Computed values

Formula & Symmetry & observed & Method & Remark & Result \\
\hline
ordered In$_{0.2}$Ga$_{0.8}$As & I$\bar{4}$, no. 82 & In0.2Ga0.8As (alloy, F-43m): band gap = 1.13 eV (film, 300 K, direct, epitaxial single crystal on (100) GaAs, n = 1e17 to 1e18 cm-3, electroreflectance) & HSE06 & - & calculated smallest direct gap 1.111 eV \\
Cd$_2$Hg$_5$Te$_7$ (cadmium mercury telluride) & R3m, no. 160 & - & Stillinger-Weber (force field) & - & bulk modulus 42 GPa \\
Ga4PSb3 & R3m & - & r2SCAN & - & lowest optical phonon at the zone centre (negative if imaginary) 40.96 cm⁻¹ \\
MgZnGe (magnesium zinc germanide) & F$\bar{4}$3m, no. 216 & - & PBEsol & without LO-TO splitting & highest zone-center phonon 233 cm⁻¹ \\
awaruite (Ni$_3$Fe) & - & - & PBEsol+DMFT & - & largest lasting moment of a d shell in the paramagnet 2.565 μB; largest instantaneous moment of a d shell 2.774 μB \\
ordered GaP$_{0.2}$As$_{0.8}$ & I$\bar{4}$, no. 82 & - & GFN1-xTB (tight binding) & - & bulk modulus 59 GPa \\
intermetallic Ag$_2$In & Immm, no. 71 & - & LDA & doubtful: it includes the strain energy of another functional's geometry & formation energy -0.05 eV per atom \\
Cu$_2$TiP$_2$ (copper titanium phosphide) & P$\bar{3}$m1, no. 164 & - & LDA & - & calculated band gap 0.00 eV \\